First-principles data

With rev-vdW-DF2, we obtain for the band of the symmetric Si-H stretch of SiH2 bonded to two Si (one mode per cell) at the reacting site after the step Si2H6(g) → Si2H5* + H* (at the two atoms of one dimer (bare Si and bare Si)) on clean Si0.25Ge0.75(001)-2×1 (2.5 nm² cell) (remark: the product may have lower forms) a harmonic vibrational frequency of 2102 cm⁻¹.

Calculations on an Al–N defect pair (Al_Zn–N_O) in O1 Zn1 (charge 0, Cs symmetry, local vibrational mode: the highest of 9, shared by the defect's Al and N) with r²SCAN (remark: its lab check passed, but had no case like this) yield an isotopic shift in harmonic frequency on replacing the defect's ¹⁴N with ¹⁵N of -19.2 cm⁻¹.

With RPBE//r2SCAN+rVV10, we obtain for the etch step *NbO + *Cl → NbOCl(g) (the Nb is an adatom, and takes Cl from the terrace) on Nb(110) with 0.8 Cl per nm² on its terrace (1.23 nm² cell) (remark: not checked against measurements; its electronic state is in doubt; the saddle may be that of another motion) an activation energy of 0.36 eV and an energy barrier of the back reaction from an intermediate of 0.20 eV.

Calculations on Zn in place of one Ru atom in the top plane of the stepped Ru(10-15) surface with BEEF-vdW on rescaled rev-vdW-DF2 geometries (remark: the same calculation in rev-vdW-DF2 missed its lab check on pure metals) yield a substitution energy E_sub (Zn on the Ru site, elemental solid reference states) of -1.16 eV and a ΔE_seg (this site minus the equivalent site at 3.9 Å depth) of -1.53 eV.

With CCSD(T)//ωB97X-D3(BJ), we obtain for the gas-phase dissociative ionization e⁻ + BH(NMe2) → B(NMe2)⁺ + H + 2 e⁻ (remark: not checked against measurements) a minimum energy thermochemically required for the reaction at 0 K of 11.33 eV.

Calculations on the gas-phase dissociation benzotriazole⁻ → C6H4N3 (SMILES c1ccc2c(c1)[N]N=N2) + H⁻ with ωB97M-V//ωB97X-D3(BJ) (remark: not checked against measurements; more diffuse functions might bind the anion more; the ion is at best metastable; a dipole-bound anion wouldn't show in this basis) yield an energy of dissociation at 0 K of 3.57 eV.

Calculations on the electron-induced loss of a singly charged oxygen cation from gas-phase NbO2F leaving neutral NbOF and 2 free electrons with ωB97M-V//ωB97X-D3(BJ) (remark: not checked against measurements) yield a minimum energy thermochemically required for the reaction at 0 K of 20.47 eV.

With RPBE on rescaled rev-vdW-DF2 geometries, we obtain for one Br-for-Sc substitution 2.6 Å deep in ScSi(010) with Sc termination (axes c < a < b, Br relaxes off the site) (remark: the same calculation in rev-vdW-DF2 missed its lab check on pure metals; run without spin, though it may be magnetic) an E_f(Br_Sc) vs. HBr(g) − 0.5 H2(g) and solid Sc of 4.11 eV.

Calculations on tin substituting for gallium together with added hydrogen near the amorphous Al2O3/amorphous InGaZnO4 interface (2.5 Å into the amorphous InGaZnO4 from interface 1) with HISS (remark: one site in one model; shallow levels aren't counted; includes a wider rearrangement of the stack) yield a stable charge state q for any E_F in the a-InGaZnO4 gap of 2 e.

Calculations on an O atom (bonded to 1 In and 2 Zn; to 1 In and 3 Zn without the defect; 2.56 Å from the defect) at interstitial H (charge -1; as a hydroxyl; nearest metals Zn at 2.2 Å, Zn at 2.4 Å, Zn at 2.4 Å, In at 2.6 Å and Zn at 2.7 Å) in amorphous indium-zinc oxide (1:3 In:Zn) with LAK on r2SCAN geometries (remark: such values missed their lab check; a learned potential made the glass; it may ionize in a larger cell; metals trap two of the electrons, and in HSE06 such forms are almost never as stable as charge +1; includes a lasting rearrangement of the glass) yield a nuclear quadrupole coupling constant C_Q of ¹⁷O of 3.87 MHz.

Calculations on the reaction [C4H9O3P]H* + Hf(MeCp)2Me(OMe) → [C4H9O3P]Hf(MeCp)2(OMe)* + CH4 (Hf(MeCp)2Me(OMe) = methoxo(methyl)bis(methylcyclopentadienyl)hafnium) at a full inhibitor layer of butylphosphonic acid (bound by BuPO3H2 + OH* → PC4H10O3* + H2O; 3.4 per nm²) on amorphous SiO2 with 4.1 OH per nm² (1.45 nm² cell, gas at 10 Pa) with transition-state theory on rev-vdW-DF2//r2SCAN+rVV10 (remark: not checked against measurements; from a constrained structure, not a true saddle; one patch of a glass that a learned potential made; the slab has a lower form; the top may be a constrained point on the way into the layer; with estimated vibrations) yield an activation energy of the reaction from the adsorbed state, from the local Arrhenius slope at 250 °C of 1.52 eV, a log10 of the rate constant from the adsorbed state in s⁻¹ at 250 °C of -3.5 and a log10 of the probability of reaction per gas-surface collision at 250 °C of -15.2.

With harmonic transition-state theory on optB88-vdW//rev-vdW-DF2, we obtain for the surface reaction HI(ads) → H(ads) + I(ads) on Al/Ir-terminated IrAl(110) (remark: the same calculation in rev-vdW-DF2 missed its lab check on barriers; the saddle is mainly another motion than the bond's breaking) a log10 of the forward rate constant in s⁻¹ at 200 °C of 12.1, a log10 of the forward rate constant in s⁻¹ at 300 °C of 12.1, a log10 of the forward rate constant in s⁻¹ at 400 °C of 12.1, a log10 of the reverse reaction rate per site in s⁻¹ at unit coverages and 300 °C of -3.1 and a common logarithm of the reaction probability per molecule striking the surface from the gas at 300 °C of 0.0.

With LDA + Kubo-Greenwood on PBEsol geometries, we obtain for randomly placed B atoms on Si sites in Co1 Si2 (#225) (2.9 per 100 lattice sites, or 4% of the Si sites, atoms at rest, averaged over directions) (remark: not checked against measurements) a ρ_0 of 59.8 μΩ·cm and a specific residual resistivity of the defects ρ_0/c of 21 μΩ cm per % of sites.

With rev-vdW-DF2, we obtain for F adsorbed on free-standing single-layer GaS (remark: the same atoms are lower as another defect; not checked against measurements) a formation energy of the neutral defect relative to gas-phase F2 of -1.42 eV.

Calculations on dissolved W in Hf (P63/mmc) with RPBE on r2SCAN geometries (remark: the same calculation in r2SCAN missed its lab check on differences between solutes) yield an equilibrium activation enthalpy of vacancy-assisted diffusion, with its most stable site as the zero of energy of 2.95 eV.

Calculations on the reaction PH* → P* + H* (decomposition of an adsorbed fragment; the group's H moves to a surface Ge atom that is bonded to its site) bridging neighbouring atoms of two dimers in one row (Ge and Ge) on Ge-terminated Si(001)-(2×1), clean apart from the reaction site, with Ge as the top atomic layer (2.36 nm² cell) with RPBE//r2SCAN+rVV10 (remark: not checked against measurements; other bonds change too; the path was followed in a higher electronic state; the surface rearranged as it relaxed) yield an energy of reaction of 0.18 eV.